DFT results

Calculations on a C atom (in C2H6NSb; bonded to 3 H and N; one of 2 alike) of the adsorbed product of the step O-Sb(NMe2)2* + H → O-Sb(NMe2)* + HNMe2 (earlier: Sb(NMe2)3 binds at O-H and loses NMe2 as HNMe2) on α-cristobalite SiO2(101) slab with single (Q3) silanols at a coverage of 4.9 nm⁻² (surface coverage 0.61 nm⁻²) with r2SCAN on r2SCAN+rVV10 geometries (remark: the product may have lower forms) yield an atoms-in-molecules (AIM) charge on C in the ground state of 0.38 e and an initial-state C 1s CLS range over like atoms (max − min) of 0.05 eV.
With r2SCAN on r2SCAN+rVV10 geometries, we obtain for a C atom (in C2H6N; bonded to 3 H and N; one of 2 alike) of the adsorbed product of the step Zr(NMe2)4 → Zr(NMe2)3* + NMe2* on clean monoclinic HfO2(-111) surface (surface coverage 0.76 nm⁻²) (remark: the product may have lower forms) an atoms-in-molecules (AIM) charge on C in the ground state of 0.35 e, a final-state Bader charge of C, including the core-hole charge of -0.74 e, a change in adsorbate Bader electron population from the ground state to the core-hole state (overestimates electron transfer) of 0.20 and an initial-state C 1s CLS range over like atoms (max − min) of 0.32 eV.
With r2SCAN meta-GGA, we obtain for the Ga–H complex (Ga_Si–H_i) in 4H-carborundum (P63mc, #186) (4H polytype, charge 0, on the Si site with 4 C at 1.89 to 1.90 Å, atom: C with 3 Si at 1.85 to 1.86 Å and 1 Ga at 1.92 Å, 1.9 Å from the defect) a QTAIM atomic charge of C in the ground state of -2.52 e and a Δq_Bader(C) relative to the pristine bulk of 0.25 e.
With r2SCAN on r2SCAN+rVV10 geometries, we obtain for a C atom (bonded to H and 2 C; one of 3 alike) of intact adsorbed In(acac)3 on hydroxyl-covered (0001) face of alpha-Al2O3 bearing 15.3 bridged OH groups per square nanometre (surface coverage 0.73 nm⁻²) an atoms-in-molecules (AIM) charge on C in the ground state of 0.10 e, a final-state Bader charge of C, including the core-hole charge of -1.26 e, a change in adsorbate Bader electron population from the ground state to the core-hole state (overestimates electron transfer) of 0.10 and an initial-state C 1s CLS range over like atoms (max − min) of 0.07 eV.
Calculations on a C atom (in CF; bonded to F, and to O and Zr of the surface) of reacted CF2 (split into CF (on O and Zr) and F (on Zr)) on bare monoclinic ZrO2(-111) (coverage 0.75 per nm²) with r2SCAN on r2SCAN+rVV10 geometries (remark: other products may be lower; less sure, as electrons probably drifted into a level that the hole pulls down) yield a final-state Bader charge of C, including the core-hole charge of 0.63 e and a change in adsorbate Bader electron population from the ground state to the core-hole state (overestimates electron transfer) of 1.17.